gaseous GeH3Cl, name: chlorogermane | G0W0@ωB97X-D3(BJ)//ωB97X-D3(BJ) | binding energy of occupied level 1 (counted from the highest, with levels of like energy grouped) 11.6 eV | binding energy of occupied level 2 (counted from the highest, with levels of like energy grouped) 13.3 eV | binding energy of occupied level 3 (counted from the highest, with levels of like energy grouped) 13.5 eV | binding energy of occupied level 4 (counted from the highest, with levels of like energy grouped) 19.1 eV
gaseous AlPhCl, name: chloro(phenyl)aluminium | G0W0@ωB97X-D3(BJ)//ωB97X-D3(BJ) (remark: not checked against measurements) | binding energy of occupied level 1 (counted from the highest, with levels of like energy grouped) 8.1 eV | binding energy of occupied level 2 (counted from the highest, with levels of like energy grouped) 9.4 eV | binding energy of occupied level 3 (counted from the highest, with levels of like energy grouped) 10.7 eV | binding energy of occupied level 4 (counted from the highest, with levels of like energy grouped) 11.2 eV | binding energy of occupied level 5 (counted from the highest, with levels of like energy grouped) 11.9 eV | binding energy of occupied level 6 (counted from the highest, with levels of like energy grouped) 12.3 eV
gaseous TeI, name: tellurium monoiodide | G0W0@ωB97X-D3(BJ)//ωB97X-D3(BJ) (remark: not checked against measurements) | binding energy of occupied level 1 (counted from the highest, with levels of like energy grouped) 8.1 eV | binding energy of occupied level 2 (counted from the highest, with levels of like energy grouped) 8.4 eV | binding energy of occupied level 3 (counted from the highest, with levels of like energy grouped) 9.1 eV | binding energy of occupied level 4 (counted from the highest, with levels of like energy grouped) 10.4 eV | binding energy of occupied level 5 (counted from the highest, with levels of like energy grouped) 10.8 eV | binding energy of occupied level 6 (counted from the highest, with levels of like energy grouped) 11.2 eV
gaseous GaClBr, name: bromochlorogallium | G0W0@ωB97X-D3(BJ)//ωB97X-D3(BJ) (remark: not checked against measurements) | binding energy of occupied level 1 (counted from the highest, with levels of like energy grouped) 9.1 eV | binding energy of occupied level 2 (counted from the highest, with levels of like energy grouped) 11.1 eV | binding energy of occupied level 3 (counted from the highest, with levels of like energy grouped) 11.3 eV | binding energy of occupied level 4 (counted from the highest, with levels of like energy grouped) 12.1 eV | binding energy of occupied level 5 (counted from the highest, with levels of like energy grouped) 12.3 eV | binding energy of occupied level 6 (counted from the highest, with levels of like energy grouped) 13.0 eV
gaseous SiH(NsBu2), name: (di-sec-butylamido)hydridosilicon | G0W0@ωB97X-D3(BJ)//ωB97X-D3(BJ) | binding energy of occupied level 1 (counted from the highest, with levels of like energy grouped) 8.4 eV | binding energy of occupied level 2 (counted from the highest, with levels of like energy grouped) 9.1 eV | binding energy of occupied level 3 (counted from the highest, with levels of like energy grouped) 11.1 eV | binding energy of occupied level 4 (counted from the highest, with levels of like energy grouped) 11.8 eV | binding energy of occupied level 5 (counted from the highest, with levels of like energy grouped) 12.3 eV | binding energy of occupied level 6 (counted from the highest, with levels of like energy grouped) 12.8 eV
gaseous N2, name: nitrogen | G0W0@ωB97X-D3(BJ)//ωB97X-D3(BJ) | binding energy of occupied level 1 (counted from the highest, with levels of like energy grouped) 15.8 eV | binding energy of occupied level 2 (counted from the highest, with levels of like energy grouped) 16.9 eV | binding energy of occupied level 3 (counted from the highest, with levels of like energy grouped) 19.1 eV
gaseous COS, name: carbonyl sulfide | G0W0@ωB97X-D3(BJ)//ωB97X-D3(BJ) | binding energy of occupied level 1 (counted from the highest, with levels of like energy grouped) 11.3 eV | binding energy of occupied level 2 (counted from the highest, with levels of like energy grouped) 16.2 eV | binding energy of occupied level 3 (counted from the highest, with levels of like energy grouped) 16.4 eV | binding energy of occupied level 4 (counted from the highest, with levels of like energy grouped) 18.6 eV
gaseous RuBr(CO)2, name: bromodicarbonylruthenium | G0W0@ωB97X-D3(BJ)//ωB97X-D3(BJ) (remark: not checked against measurements) | binding energy of occupied level 1 (counted from the highest, with levels of like energy grouped) 9.3 eV | binding energy of occupied level 2 (counted from the highest, with levels of like energy grouped) 9.7 eV | binding energy of occupied level 3 (counted from the highest, with levels of like energy grouped) 10.2 eV | binding energy of occupied level 4 (counted from the highest, with levels of like energy grouped) 10.2 eV | binding energy of occupied level 5 (counted from the highest, with levels of like energy grouped) 10.6 eV | binding energy of occupied level 6 (counted from the highest, with levels of like energy grouped) 10.7 eV
gaseous Ba(OH)2, name: dihydroxobarium | G0W0@ωB97X-D3(BJ)//ωB97X-D3(BJ) | binding energy of occupied level 1 (counted from the highest, with levels of like energy grouped) 9.1 eV
gaseous SbO(OH)2, name: dihydroxooxoantimony | G0W0@ωB97X-D3(BJ)//ωB97X-D3(BJ) (remark: not checked against measurements) | binding energy of occupied level 1 (counted from the highest, with levels of like energy grouped) 10.9 eV | binding energy of occupied level 2 (counted from the highest, with levels of like energy grouped) 11.6 eV | binding energy of occupied level 3 (counted from the highest, with levels of like energy grouped) 12.2 eV | binding energy of occupied level 4 (counted from the highest, with levels of like energy grouped) 12.6 eV | binding energy of occupied level 5 (counted from the highest, with levels of like energy grouped) 13.2 eV | binding energy of occupied level 6 (counted from the highest, with levels of like energy grouped) 13.6 eV
gaseous SnI, name: tin monoiodide | G0W0@ωB97X-D3(BJ)//ωB97X-D3(BJ) (remark: not checked against measurements) | binding energy of occupied level 1 (counted from the highest, with levels of like energy grouped) 7.0 eV | binding energy of occupied level 2 (counted from the highest, with levels of like energy grouped) 9.8 eV | binding energy of occupied level 3 (counted from the highest, with levels of like energy grouped) 10.0 eV | binding energy of occupied level 4 (counted from the highest, with levels of like energy grouped) 14.1 eV | binding energy of occupied level 5 (counted from the highest, with levels of like energy grouped) 14.8 eV | binding energy of occupied level 6 (counted from the highest, with levels of like energy grouped) 20.8 eV
gaseous NH2I, name: iodoamine | G0W0@ωB97X-D3(BJ)//ωB97X-D3(BJ) | binding energy of occupied level 1 (counted from the highest, with levels of like energy grouped) 9.4 eV | binding energy of occupied level 2 (counted from the highest, with levels of like energy grouped) 10.1 eV | binding energy of occupied level 3 (counted from the highest, with levels of like energy grouped) 12.0 eV | binding energy of occupied level 4 (counted from the highest, with levels of like energy grouped) 14.2 eV | binding energy of occupied level 5 (counted from the highest, with levels of like energy grouped) 17.2 eV
gaseous c-C4H3F5, name: 1,1,2,2,3-pentafluorocyclobutane | G0W0@ωB97X-D3(BJ)//ωB97X-D3(BJ) | binding energy of occupied level 1 (counted from the highest, with levels of like energy grouped) 12.2 eV | binding energy of occupied level 2 (counted from the highest, with levels of like energy grouped) 13.3 eV | binding energy of occupied level 3 (counted from the highest, with levels of like energy grouped) 15.0 eV | binding energy of occupied level 4 (counted from the highest, with levels of like energy grouped) 15.5 eV | binding energy of occupied level 5 (counted from the highest, with levels of like energy grouped) 15.8 eV | binding energy of occupied level 6 (counted from the highest, with levels of like energy grouped) 16.4 eV
gaseous InMe2(NCO), name: (isocyanato)dimethylindium | G0W0@ωB97X-D3(BJ)//ωB97X-D3(BJ) | binding energy of occupied level 1 (counted from the highest, with levels of like energy grouped) 9.9 eV
gaseous MnMe(CO)2, name: dicarbonyl(methyl)manganese | G0W0@ωB97X-D3(BJ)//ωB97X-D3(BJ) (remark: not checked against measurements) | binding energy of occupied level 1 (counted from the highest, with levels of like energy grouped) 6.6 eV | binding energy of occupied level 2 (counted from the highest, with levels of like energy grouped) 8.3 eV | binding energy of occupied level 3 (counted from the highest, with levels of like energy grouped) 9.0 eV | binding energy of occupied level 4 (counted from the highest, with levels of like energy grouped) 9.0 eV | binding energy of occupied level 5 (counted from the highest, with levels of like energy grouped) 10.6 eV | binding energy of occupied level 6 (counted from the highest, with levels of like energy grouped) 11.0 eV
gaseous GaF3(py), name: trifluoro(pyridine)gallium | G0W0@ωB97X-D3(BJ)//ωB97X-D3(BJ) | binding energy of occupied level 1 (counted from the highest, with levels of like energy grouped) 11.1 eV
gaseous InEt3, name: triethylindium | G0W0@ωB97X-D3(BJ)//ωB97X-D3(BJ) | binding energy of occupied level 1 (counted from the highest, with levels of like energy grouped) 8.6 eV
gaseous Mg(OH), name: hydroxomagnesium | G0W0@ωB97X-D3(BJ)//ωB97X-D3(BJ) (remark: not checked against measurements) | binding energy of occupied level 1 (counted from the highest, with levels of like energy grouped) 7.6 eV | binding energy of occupied level 2 (counted from the highest, with levels of like energy grouped) 10.5 eV | binding energy of occupied level 3 (counted from the highest, with levels of like energy grouped) 15.7 eV | binding energy of occupied level 4 (counted from the highest, with levels of like energy grouped) 28.8 eV
gaseous GeFCl2, name: dichlorofluorogermyl radical | G0W0@ωB97X-D3(BJ)//ωB97X-D3(BJ) (remark: not checked against measurements) | binding energy of occupied level 1 (counted from the highest, with levels of like energy grouped) 10.3 eV | binding energy of occupied level 2 (counted from the highest, with levels of like energy grouped) 12.4 eV | binding energy of occupied level 3 (counted from the highest, with levels of like energy grouped) 12.7 eV | binding energy of occupied level 4 (counted from the highest, with levels of like energy grouped) 13.0 eV | binding energy of occupied level 5 (counted from the highest, with levels of like energy grouped) 13.4 eV | binding energy of occupied level 6 (counted from the highest, with levels of like energy grouped) 13.7 eV
gaseous Mo(cod)(CO)2, name: dicarbonyl(1,5-cyclooctadiene)molybdenum | G0W0@ωB97X-D3(BJ)//ωB97X-D3(BJ) (remark: not checked against measurements) | binding energy of occupied level 1 (counted from the highest, with levels of like energy grouped) 6.5 eV | binding energy of occupied level 2 (counted from the highest, with levels of like energy grouped) 7.5 eV | binding energy of occupied level 3 (counted from the highest, with levels of like energy grouped) 7.7 eV | binding energy of occupied level 4 (counted from the highest, with levels of like energy grouped) 9.5 eV | binding energy of occupied level 5 (counted from the highest, with levels of like energy grouped) 9.8 eV | binding energy of occupied level 6 (counted from the highest, with levels of like energy grouped) 11.4 eV
gaseous La(NMe2)2(OH), name: bis(dimethylamido)(hydroxo)lanthanum | G0W0@ωB97X-D3(BJ)//ωB97X-D3(BJ) (remark: not checked against measurements) | binding energy of occupied level 1 (counted from the highest, with levels of like energy grouped) 7.4 eV | binding energy of occupied level 2 (counted from the highest, with levels of like energy grouped) 7.8 eV | binding energy of occupied level 3 (counted from the highest, with levels of like energy grouped) 9.5 eV | binding energy of occupied level 4 (counted from the highest, with levels of like energy grouped) 10.0 eV | binding energy of occupied level 5 (counted from the highest, with levels of like energy grouped) 10.4 eV | binding energy of occupied level 6 (counted from the highest, with levels of like energy grouped) 10.7 eV
gaseous GaH2F, name: fluorodihydridogallium | G0W0@ωB97X-D3(BJ)//ωB97X-D3(BJ) | binding energy of occupied level 1 (counted from the highest, with levels of like energy grouped) 11.9 eV
gaseous NbF5(CO), name: carbonylpentafluoroniobium | G0W0@ωB97X-D3(BJ)//ωB97X-D3(BJ) (remark: not checked against measurements) | binding energy of occupied level 1 (counted from the highest, with levels of like energy grouped) 14.5 eV | binding energy of occupied level 2 (counted from the highest, with levels of like energy grouped) 14.9 eV | binding energy of occupied level 3 (counted from the highest, with levels of like energy grouped) 15.2 eV | binding energy of occupied level 4 (counted from the highest, with levels of like energy grouped) 15.8 eV | binding energy of occupied level 5 (counted from the highest, with levels of like energy grouped) 16.5 eV | binding energy of occupied level 6 (counted from the highest, with levels of like energy grouped) 17.2 eV
gaseous RuCl3(NH2), name: amidotrichlororuthenium | G0W0@ωB97X-D3(BJ)//ωB97X-D3(BJ) (remark: not checked against measurements) | binding energy of occupied level 1 (counted from the highest, with levels of like energy grouped) 9.3 eV | binding energy of occupied level 2 (counted from the highest, with levels of like energy grouped) 9.8 eV | binding energy of occupied level 3 (counted from the highest, with levels of like energy grouped) 11.0 eV | binding energy of occupied level 4 (counted from the highest, with levels of like energy grouped) 11.4 eV | binding energy of occupied level 5 (counted from the highest, with levels of like energy grouped) 12.3 eV | binding energy of occupied level 6 (counted from the highest, with levels of like energy grouped) 12.3 eV